Computed values

| Crystal | Symmetry | Theory | Result |
|---|---|---|---|
| Hf$_3$Si$_2$ | P4/mbm | SevenNet-l3i5 (machine-learned potential) | Hill-averaged shear modulus G$_H$ 68.12 GPa; aggregate Young's modulus Y (VRH) 175.9 GPa; C$_{11}$ 232.3 GPa; C$_{12}$ 103.7 GPa; C$_{13}$ 101.1 GPa; C$_{33}$ 192.3 GPa |
| BaSrRhH$_5$ | Imm2 | SevenNet-l3i5 (machine-learned potential) | Hill-averaged shear modulus G$_H$ 18.21 GPa; aggregate Young's modulus Y (VRH) 47.38 GPa; VRH Poisson's ratio 0.301; polycrystalline longitudinal sound velocity 3.748 km s⁻¹; S-wave velocity of the polycrystalline material 2.000 km s⁻¹; Debye temperature from elastic constants 268.7 K |
| BeCu$_2$SiTeSe$_3$ | P1 | PET-MAD-S 1.6 (machine-learned potential) | Hill-averaged shear modulus G$_H$ 32.63 GPa; aggregate Young's modulus Y (VRH) 83.91 GPa; VRH Poisson's ratio 0.286; polycrystalline longitudinal sound velocity 4.559 km s⁻¹; S-wave velocity of the polycrystalline material 2.497 km s⁻¹; Debye temperature from elastic constants 300.6 K |
| ZnNi$_5$ | P$\bar{6}$2m | MACE-MPA-0 (machine-learned potential) | Hill-averaged shear modulus G$_H$ 68.17 GPa; aggregate Young's modulus Y (VRH) 180.8 GPa; C$_{11}$ 271.6 GPa; C$_{12}$ 141.5 GPa; C$_{13}$ 102.8 GPa; C$_{33}$ 321.2 GPa |
| Rb$_2$Li$_2$ZrS$_4$ | C2 | MACE-MPA-0 (machine-learned potential) | Hill-averaged shear modulus G$_H$ 7.17 GPa; aggregate Young's modulus Y (VRH) 18.50 GPa; highest zone-center phonon frequency of the computed cell 428.0 cm-1; energy difference ΔE with respect to the C222 arrangement having 100% dissimilar-atom pairs 90.73 meV/atom; VRH Poisson's ratio 0.290; polycrystalline longitudinal sound velocity 3.033 km s⁻¹ |
| Pb8Si7C | R3m | PET-OMat-S (machine-learned potential) | Hill-averaged shear modulus G$_H$ 15.50 GPa; aggregate Young's modulus Y (VRH) 41.59 GPa; C$_{11}$ 65.06 GPa; C$_{12}$ 27.61 GPa; C$_{13}$ 34.50 GPa; C$_{33}$ 72.99 GPa |
| Zr$_2$CoSb | P2$_1$/m | PET-OMat-S (machine-learned potential) | Hill-averaged shear modulus G$_H$ 58.62 GPa; aggregate Young's modulus Y (VRH) 150.1 GPa; VRH Poisson's ratio 0.280; polycrystalline longitudinal sound velocity 5.035 km s⁻¹; S-wave velocity of the polycrystalline material 2.782 km s⁻¹; Debye temperature from elastic constants 340.5 K |
| Nb$_6$AlIn | Pm$\bar{3}$ | PET-MAD-S 1.6 (machine-learned potential) | Hill-averaged shear modulus G$_H$ 45.29 GPa; aggregate Young's modulus Y (VRH) 122.1 GPa; C$_{11}$ 201.0 GPa; C$_{12}$ 100.0 GPa; C$_{44}$ 42.11 GPa; VRH Poisson's ratio 0.348 |